Crystal  Symmetry  System  observed  Method  Remark  Result
Ga3Ta2  P4/m, no. 83  -  -  PET-MAD-S 1.6 (machine-learned potential)  -  volume 16.0 Å^3/atom
CGe2PbSi2  Cm, no. 8  -  -  r²SCAN  -  D(E) averaged from about 0.4 eV below to about 0.4 eV above E_F 0.210 states/eV per atom
C2FSc3  P-3m1, no. 164  (11-20)-oriented surface, 8.3 Å slab  -  vdW-DF2  -  E_vac − E_VBM 3.04 eV
CdTe2Zn  P3m1, no. 156  neutral antisite Zn on the Te sublattice (Zn_Te) (next to 1 Cd and 3 Zn), 36-atom supercell, referenced to the pure elements  -  PBE  -  defect formation energy 3.23 eV
InGa5P3As3  Pm  S substituting for P (next to 3 Ga and 1 In), 1 in 6  -  PBEsol  -  ΔE_sub 0.22 eV
rhombohedral bismuth triiodide  -  isolated sheet, 1 monolayer  -  HSE06  -  electron affinity χ 3.76 eV
WS2  P63/mmc  sheet, 1 layer  -  r2SCAN+rVV10  -  ΔH_f -0.90 eV atom⁻¹
molybdenum dibromide dioxide (MoO2Br2)  Cc, no. 9  -  -  vdW-DF2  doubtful  hole effective mass m_h* harmonically averaged over directions 1.340 m0
GeSi  R-3m, no. 166  -  -  PBEsol  -  lattice constant a 3.928 angstrom; lattice parameter c 19.26 angstrom; volumetric mass density 3.899 g/cc; average nearest-neighbor distance ⟨d_NN⟩ 2.397 angstrom; d_min (non-H atoms only) 2.386 angstrom
AlSb  I-4m2  -  -  LDA  -  D(E) averaged from about 0.2 eV below to about 0.2 eV above E_F 0.399 states/eV per atom; average Fermi velocity 11.37 10⁵ m/s
hafnium titanate (HfTiO4)  Pmc21, no. 26  neutral missing Ti atom (V_Ti), 24-atom supercell, referenced to the pure elements  -  PBEsol  doubtful  defect formation energy 16.17 eV
C2WZr  -  film, in (11-20) orientation,, roughly 9 angstroms thick, using the ordered phase's crystallographic axes  -  PW91  -  D(E) averaged from about 0.2 eV below to about 0.2 eV above E_F 0.532 states/eV per atom
BAs  Fmm2  sheet, 2 layers  -  PBE  doubtful: the cell's symmetry or starting geometry may have kept it from a lower structure  E_vac − E_VBM 4.78 eV
Cu2ZnSnS4  I-4  neutral Zn-on-Sn antisite, 32-atom cell, from the pure elements  -  PBE  doubtful: it includes the strain energy of another functional's geometry  defect formation energy -0.29 eV
AsBaFe2P  I4mm, no. 107  substitutional Sr on the Ba site (Sr_Ba), on 1 of 5 sublattice sites  -  BLYP  doubtful: it includes the strain energy of another functional's geometry  ΔE_sub 0.13 eV
rutile titanium dioxide  -  (001)-oriented surface, 4.4 Å slab  TiO2 (rutile, P42/mnm): electron affinity 3.9 eV (approximate)  PBEsol  -  electron affinity χ 3.97 eV
B20 cobalt monosilicide  P213, no. 198  (001)-oriented surface, 11.0 Å slab  -  optB86b-vdW  doubtful: it includes the strain energy of another functional's geometry  E_surf 2.26 J m-2
GeHfN2O  Cc, no. 9  (010)-oriented surface, 9.3 Å slab  -  PBE  -  E_vac − E_VBM 4.46 eV
FLi2MnO2  Cc, no. 9  -  -  LDA+U  -  total magnetic moment per atom 0.67 μB/atom
VWN2  Imm2  -  -  PBE  -  lattice constant a 2.826 angstrom; length of lattice vector b 5.517 angstrom; lattice parameter c 4.875 angstrom; volumetric mass density 11.48 g/cc; average nearest-neighbor distance ⟨d_NN⟩ 2.124 angstrom; minimum nearest-neighbour distance 2.121 angstrom
BeGeP2  I-42d  Al substituting for Be, 1 in 8  -  PBEsol  -  ΔE_sub 0.59 eV
AsTaO4  Pnna  -  -  PBE  doubtful  hole effective mass m_h* harmonically averaged over directions 5.918 m0
AlGaN6Sc4  C2/m, no. 12  (010)-oriented surface, 9.2 Å slab  -  PBEsol  -  E_surf 2.67 J m-2
AlCu2GaO4  P-3m1, no. 164  (11-20)-oriented surface, 7.4 Å slab  -  revPBE+D3(BJ)  -  electron affinity χ 3.67 eV